Relaxed structures from a DFT study of these cases:
- an O vacancy with added H near the interface of amorphous HfO2 on amorphous SiO2
- an O vacancy near the interface of amorphous HfO2 on amorphous SiO2

They can include metastable forms and reference structures, such as a clean host or a free molecule. Learned potentials proposed many of the starting structures, and made any amorphous part.

A periodic cell (Hf40O150Si35), relaxed in r2SCAN:
225
Lattice="11 0 0 0 11 0 0 0 24.3671" pbc="T T T"
O 7.055 3.664 0.118
Si 8.05 2.366 0.211
Hf 8.027 7.368 0.16
Hf 3.259 10.759 0.315
O 0.828 8.629 0.513
O 1.173 3.298 0.576
O 7.104 1.216 0.94
Hf 4.333 7.603 0.96
O 9.356 2.814 1.101
Hf 10.608 4.679 1.15
Hf 10.807 10.233 1.245
O 6.251 8.051 1.276
O 1.518 0.293 1.357
O 8.712 5.779 1.391
O 9.056 8.704 1.438
Hf 7.33 10.099 1.534
O 3.954 0.874 1.921
O 3.396 9.286 1.921
O 9.179 0.179 2.03
Hf 2.272 2.211 2.116
O 0.56 6.01 2.311
O 4.287 3.317 2.433
O 3.417 6.726 2.518
Hf 5.714 1.916 2.69
O 5.841 10.779 2.915
O 7.449 2.946 2.974
O 0.226 9.13 3.001
O 0.345 1.855 3.119
Hf 7.857 4.94 3.097
Hf 9.323 1.923 3.151
O 1.953 3.923 3.205
O 9.837 4.172 3.24
Hf 1.659 7.667 3.285
O 7.629 9.225 3.363
O 5.93 5.444 3.509
Hf 9.382 8.297 3.505
Hf 3.843 4.964 3.589
Hf 3.691 10.499 3.555
O 2.594 1.125 3.999
O 8.282 6.657 4.159
Hf 0.397 5.048 4.319
O 8.242 0.602 4.395
O 10.91 7.124 4.527
O 2.743 8.834 4.519
O 5.434 1.687 4.639
O 2.182 6.075 4.676
Hf 6.669 10.185 4.866
Hf 1.101 1.925 5.125
O 9.981 2.307 5.247
O 4.678 10.244 5.248
O 3.933 3.925 5.334
O 7.607 4.425 5.35
O 6.149 8.25 5.382
O 9.314 9.027 5.427
Hf 6.545 6.285 5.453
O 4.52 6.338 5.605
O 1.304 3.866 5.713
O 0.317 0.14 5.79
O 10.172 5.277 6.05
Hf 9.221 0.34 6.147
Hf 4.144 8.408 6.161
Hf 4.482 2.22 6.328
Hf 9.87 7.273 6.386
Hf 8.996 3.644 6.532
Hf 2.792 5.21 6.589
O 2.483 1.674 6.68
O 7.318 10.65 6.724
O 7.951 6.708 6.992
O 8.385 1.837 7.196
O 0.534 8.007 7.219
O 2.827 9.802 7.318
Hf 0.862 10.027 7.354
O 4.929 0.603 7.536
O 3.171 7.058 7.482
O 5.959 2.91 7.587
O 9.818 10.325 7.838
O 5.107 8.763 7.916
O 0.044 3.031 7.997
O 3.447 3.736 7.956
O 1.276 5.49 8.015
Hf 6.797 0.985 8.257
O 5.695 5.766 8.293
O 8.787 4.257 8.457
Hf 1.851 2.271 8.551
O 0.949 0.455 8.783
Hf 7.726 6.035 8.927
Hf 1.751 7.339 8.933
Hf 4.041 10.403 8.952
O 9.744 6.558 9.096
Hf 5.148 3.959 9.211
Hf 10.8 4.638 9.185
Hf 4.87 7.419 9.373
O 3.397 1.345 9.527
O 0.447 8.908 9.62
O 6.108 10.463 9.596
O 8.461 1.119 9.685
O 3.178 8.634 9.654
O 6.927 7.619 9.819
Hf 10.111 10.822 9.799
O 3.446 6.071 9.985
O 5.998 2.198 10.064
O 6.909 4.606 10.213
O 1.383 3.541 10.289
O 0.889 6.182 10.511
Hf 7.998 2.914 10.608
O 9.053 9.292 10.677
O 9.841 3.739 10.878
Hf 10.346 7.649 10.851
O 4.013 3.748 10.973
Hf 7.047 9.373 11.003
O 10.829 0.931 11.217
O 5.105 8.379 11.314
O 3.925 10.667 11.308
Hf 4.199 1.745 11.421
Hf 2.534 5.091 11.484
Hf 0.258 2.669 11.913
O 8.897 6.629 11.851
Si 4.173 9.364 12.229
O 7.301 10.904 12.192
O 2.381 1.978 12.36
O 7.886 2.439 12.475
O 0.325 7.865 12.527
O 5.439 1.639 12.931
O 1.006 4.401 12.997
O 3.455 5.924 13.039
O 7.223 8.218 12.984
O 2.896 8.744 13.002
Si 6.993 1.212 13.075
Si 8.35 7.047 13.291
O 5.187 9.765 13.466
O 0.331 1.972 13.805
Si 1.857 1.496 13.858
O 2.008 10.925 14.002
O 7.673 5.852 14.137
Si 0.03 7.638 14.087
Si 6.149 8.684 14.175
O 9.646 4.199 14.285
O 9.422 7.792 14.258
Si 4.301 6.057 14.4
O 5.344 7.324 14.448
Si 2.273 9.4 14.364
Si 0.237 4.62 14.454
O 7.412 0.932 14.61
O 5.049 4.626 14.626
O 0.428 6.203 14.684
O 2.807 2.227 14.919
O 0.902 8.735 14.878
Si 8.382 4.786 15.14
O 7.053 9.39 15.321
O 3.334 9.306 15.578
O 7.218 3.819 15.752
O 0.708 3.944 15.845
O 3.46 6.303 15.784
Si 7.671 10.86 15.766
Si 5.602 3.922 15.984
O 9.231 10.932 16.233
O 4.955 2.463 16.306
Si 3.399 2.028 16.407
O 9.085 5.515 16.397
O 0.315 1.48 16.847
O 3.081 0.538 16.914
O 6.883 0.285 17.103
Si 0.903 2.991 17.13
Si 3.353 9.964 17.051
O 5.08 4.839 17.238
Si 4.206 6.22 17.229
Si 10.022 0.685 17.442
O 2.505 2.958 17.393
O 5.321 7.369 17.478
O 4.789 9.87 17.7
Si 8.93 5.745 17.978
O 2.384 9.114 18.023
O 9.164 1.825 18.247
Si 6.177 10.395 18.228
O 7.629 6.584 18.276
O 3.106 6.504 18.384
O 0.17 3.5 18.489
O 10.213 6.561 18.501
Si 6.434 7.539 18.64
O 7.002 9.056 18.619
O 10.393 10.591 18.581
O 8.715 4.352 18.756
Si 9.695 3.125 19.071
Si 2.604 7.899 19.082
O 5.975 0.295 19.533
O 1.208 7.613 19.772
Si 10.664 7.244 19.884
O 5.885 7.112 20.105
Si 9.912 10.222 20.087
O 9.858 8.614 20.217
O 3.637 8.384 20.251
O 8.451 10.816 20.431
Si 7.036 0.538 20.709
O 9.682 2.901 20.69
O 7.215 2.126 20.837
O 10.433 6.184 21.096
Si 4.722 7.561 21.139
O 10.969 10.891 21.127
Si 8.377 2.881 21.659
O 3.945 6.286 21.767
O 7.822 4.343 22.058
O 6.375 10.985 22.062
O 5.428 8.511 22.269
Si 0.448 0.311 22.604
O 0.999 1.853 22.617
Si 10.655 6.601 22.65
O 1.035 7.518 22.556
O 5.206 4.213 22.722
O 2.602 4.105 22.813
Si 3.883 5.137 22.928
Si 6.116 9.761 23.049
O 1.753 10.273 22.971
O 8.593 2.067 23.064
Si 6.693 4.62 23.201
O 9.42 7.471 23.168
Si 1.95 2.807 23.549
Si 1.638 8.645 23.506
O 6.753 6.158 23.613
O 10.807 5.363 23.687
O 7.483 9.37 23.844
O 10.417 10.951 23.766
O 3.213 8.585 23.869
O 3.058 1.808 24.196
O 3.936 5.908 24.344
O 5.198 10.308 24.278

A periodic cell (Hf40O150Si35), relaxed in r2SCAN:
225
Lattice="11 0 0 0 11 0 0 0 24.3671" pbc="T T T"
O 7.031 3.63 0.096
Hf 8.015 7.369 0.115
Si 8.031 2.331 0.195
Hf 3.276 10.725 0.312
O 1.129 3.306 0.614
O 0.851 8.576 0.614
O 7.082 1.173 0.887
Hf 4.317 7.544 0.981
O 9.318 2.79 1.11
Hf 10.529 4.661 1.157
O 8.656 5.732 1.312
O 6.23 8.04 1.258
Hf 10.765 10.177 1.326
O 1.489 0.225 1.428
O 9.031 8.646 1.472
Hf 7.35 10.086 1.556
O 3.911 0.846 1.935
O 3.532 9.299 1.878
O 9.126 0.161 2.068
Hf 2.183 2.139 2.123
O 4.113 3.29 2.397
O 0.457 5.961 2.382
O 3.288 6.692 2.491
Hf 5.623 1.905 2.637
O 7.357 2.91 2.909
O 5.883 10.816 2.912
Hf 7.706 4.91 2.967
O 0.216 1.787 3.142
O 0.137 9.08 3.095
Hf 9.24 1.926 3.19
O 9.705 4.168 3.25
Hf 1.551 7.589 3.322
O 1.765 3.762 3.37
O 5.763 5.427 3.394
O 7.636 9.234 3.407
Hf 3.709 4.923 3.55
Hf 3.645 10.476 3.552
Hf 9.33 8.232 3.661
O 2.532 1.105 4.03
O 8.155 6.586 4.037
Hf 0.219 5.05 4.404
O 2.705 8.806 4.436
O 8.239 0.623 4.504
O 5.343 1.74 4.583
O 2.107 6.037 4.668
O 10.848 7.078 4.673
Hf 6.683 10.176 4.888
Hf 1.061 2.071 5.08
O 7.368 4.37 5.205
O 4.695 10.198 5.175
O 3.784 3.966 5.317
O 9.79 2.477 5.362
Hf 6.479 6.286 5.379
O 6.145 8.246 5.392
O 0.132 0.295 5.638
O 9.149 8.828 5.616
O 4.492 6.309 5.704
O 1.154 3.951 5.832
O 9.948 5.244 6.135
Hf 4.115 8.371 6.135
Hf 4.393 2.292 6.249
Hf 9.131 0.575 6.32
Hf 8.647 3.756 6.537
Hf 2.69 5.26 6.631
O 2.386 1.737 6.666
Hf 9.723 7.199 6.718
O 7.295 10.72 6.772
O 2.797 9.801 6.953
Hf 0.875 10.106 7.03
O 7.693 6.451 7.052
O 0.436 8.171 7.34
O 4.761 0.635 7.373
O 8.304 1.946 7.548
O 5.847 2.948 7.528
O 3.032 7.104 7.52
O 1.104 5.573 7.946
O 4.949 8.816 7.886
O 9.963 10.482 7.861
O 3.33 3.777 8.007
O 0.028 2.858 8.142
Hf 6.531 0.955 8.257
O 8.701 4.285 8.533
Hf 1.86 2.277 8.623
O 1.399 0.172 8.667
O 5.496 5.845 8.74
Hf 3.647 10.518 8.708
O 9.572 6.727 8.831
Hf 1.564 7.369 9.014
Hf 10.699 4.597 9.1
Hf 7.603 6.093 9.18
Hf 5.067 3.933 9.312
Hf 4.679 7.621 9.466
O 5.647 10.586 9.54
O 6.818 7.914 9.643
O 2.979 8.841 9.581
O 3.418 1.405 9.674
O 8.116 0.459 9.799
Hf 10.208 10.507 9.827
O 6.018 2.171 10.015
O 0.345 8.77 10.054
O 6.922 4.436 10.247
O 3.091 6.384 10.155
Hf 8.074 2.773 10.286
O 1.337 3.585 10.342
O 0.494 6.062 10.357
Hf 7.039 9.66 10.635
O 9 9.171 10.729
O 9.794 3.719 10.818
O 10.821 1.011 10.876
O 3.949 3.85 10.979
Hf 10.203 7.499 11.214
O 5.126 8.642 11.309
O 8.34 6.371 11.378
Hf 4.171 1.847 11.557
Hf 2.175 5.297 11.574
Hf 0.185 2.637 11.89
O 4.01 10.883 11.896
O 8.188 2.203 12.183
O 2.313 2.005 12.445
O 1.015 6.983 12.422
Si 4.345 9.448 12.488
O 7.256 10.738 12.556
O 5.821 6.197 12.713
Si 7.393 6.614 12.702
O 7.36 8.261 12.718
O 5.67 1.866 12.891
Si 7.163 1.365 13.088
O 0.779 4.333 13.057
O 3.293 5.734 13.111
O 9.941 7.986 13.143
O 3.077 8.707 13.133
Si 6.953 9.497 13.651
O 0.225 1.893 13.785
Si 4.693 5.773 13.842
Si 0.278 7.38 13.822
O 5.366 9.551 13.794
O 1.687 10.772 13.831
Si 1.742 1.366 13.868
O 7.936 5.996 14.079
O 5.037 4.278 14.368
Si 2.257 9.377 14.36
O 7.633 1.226 14.632
O 9.55 4.033 14.574
Si 0.111 4.519 14.551
O 0.076 6.113 14.783
O 1.038 8.436 14.766
O 2.761 1.846 15.021
O 7.814 9.658 14.975
Si 8.374 4.936 15.218
O 4.653 6.722 15.203
O 3.195 9.608 15.634
Si 8.027 0.096 15.724
O 7.2 3.947 15.732
Si 5.592 3.836 15.82
O 0.776 3.926 15.899
O 9.533 0.216 16.245
O 5.057 2.362 16.199
Si 3.507 1.977 16.451
O 8.859 5.813 16.482
Si 4.734 6.417 16.816
O 4.953 4.818 16.94
O 7.047 0.121 16.984
O 0.633 1.507 17.003
Si 3.456 10.048 17.143
Si 1.111 3.059 17.216
O 3.394 0.632 17.309
O 2.718 3.082 17.335
O 6.074 7.066 17.417
Si 10.32 0.74 17.55
O 4.957 9.625 17.537
O 3.501 6.921 17.75
Si 9.139 5.784 18.059
O 2.446 9.289 18.147
Si 6.308 10.257 18.119
O 9.447 1.798 18.416
O 10.583 6.403 18.403
O 0.418 3.529 18.612
O 8.925 4.29 18.614
O 10.635 10.531 18.566
O 7.143 9.002 18.695
Si 6.778 7.434 18.817
O 8.16 6.679 18.932
Si 2.856 7.907 18.892
Si 9.921 3.162 19.154
O 6.136 0.249 19.37
O 1.604 7.244 19.621
Si 0.017 7.093 19.802
O 3.848 8.322 20.115
O 10.308 8.523 20.125
Si 10.125 10.122 20.052
O 5.985 6.978 20.151
O 8.609 10.622 20.319
Si 7.214 0.413 20.56
O 7.44 1.996 20.718
O 9.805 3.029 20.773
O 10.636 6.112 21.05
Si 4.801 7.49 21.127
O 0.036 10.868 21.173
Si 8.441 2.85 21.643
O 3.946 6.263 21.759
O 6.516 10.869 21.894
O 7.766 4.271 22.008
O 5.462 8.46 22.259
Si 10.663 6.577 22.612
O 1.004 7.557 22.58
Si 0.442 0.274 22.674
O 0.954 1.829 22.686
O 5.18 4.175 22.703
O 2.572 4.08 22.824
Si 3.864 5.107 22.919
Si 6.137 9.762 22.969
O 8.616 2.051 23.06
O 9.368 7.41 23.058
O 1.753 10.249 23.062
Si 6.671 4.583 23.172
Si 1.91 2.804 23.59
O 6.747 6.12 23.589
Si 1.632 8.614 23.584
O 10.802 5.377 23.704
O 10.405 10.874 23.82
O 3.215 8.526 23.892
O 7.453 9.376 23.859
O 5.136 10.424 24.056
O 2.994 1.8 24.262
O 3.929 5.858 24.342
